| crystal | symmetry | functional | computed band gap [eV] |
|---|---|---|---|
| Al4Se3SCl4 | #156 | HSE06+D3 | 4.68 |
| Y2PdGa2 | C2/m | r²SCAN+SOC | 0.00 |